DFT results

- SbS2 (space group C2/m), -3% biaxial strain in the (001) plane: rev-vdW-DF2 hole eff. mass (directional harmonic avg.) 0.357 m_e, total energy per atom referenced to zero strain 13.18 meV atom⁻¹, average in-plane normal stress (+ tensile, − compressive) -2.941 GPa
- ordered GaSi₀.₅Ge₀.₅O₃ (space group P31m), external pressure of 6 GPa: HSE06 a-axis lattice constant 4.858 Å, lattice constant c 5.652 Å, D_calc 4.832 g/cm^3, average nearest-neighbor distance ⟨dNN⟩ 1.753 Å, shortest O–neighbor distance in the first coordination shell 1.635 Å, distance from O to its farthest first-shell neighbor 1.927 Å